Simulation summary

When a substitutional Ta impurity at the Y site (13-fold site) in tetragonal Y₄Ir₃Au (#123) (12.5% Ta-doped) is calculated with PBEsol, the electronic DOS in a window of about ±0.4 eV centered on the Fermi energy is 0.604 states/eV per atom.
We ran PET-OMat-S+D3(BJ) (machine-learned potential) on monoclinic HgIn₂PbCl₄ (#12) and found that its K_0 is 19 GPa.
When V3Cu (Cmmm) is calculated with HSE06 (remark: doubtful: it includes the strain energy of another functional's geometry), the formation energy per atom is 0.01 eV atom⁻¹.
We ran r2SCAN on the (100) surface of MnAg3S4 (I-42m) (8.4 Å film) and found that its net spin moment is 0.25 Bohr magnetons per atom.